Calculated properties

r²SCAN+rVV10 gives MoCo2 (Fd-3m) (remark: doubtful) a ΔHf of 0.06 eV per atom.
LDA predicts that Zr2GeSiO8 (R3m) has a calculated Eg of 4.50 eV.
PBEsol predicts that PbSnS2 (Fd-3m) has a ρ of 6.576 g cm⁻³, a mean nearest-neighbour distance of 2.892 Å and a cell parameter a of 11.64 Å. As measured, PbSnS2 (teallite, Pnma) has a density of 6.4 g/cm³.
PBE predicts that a sheet of W2ReS5Se has a magnetic moment per atom of 0.08 μB per atom.
HSE06@PBE predicts that CaCdS2O8 (Amm2) has a calculated minimum vertical band gap of 6.074 eV.
MACE-MPA-0+D3(BJ) (machine-learned potential) gives CaTaVO6 (F-43m) (remark: without LO-TO splitting) a highest-frequency Γ mode without LO–TO splitting of 929 cm⁻¹.
PET-OMat-S (machine-learned potential) gives KCo2Hg9 (P6/mmm) (ε_[1-100] = +1%, uniaxial) a volume per atom of 25.1 Å³/atom.
PET-OMat-S (machine-learned potential) gives NbWMo2 (Cmm2) (ε_[100] = -3%, uniaxial) a volume per atom of 16.2 Å³/atom.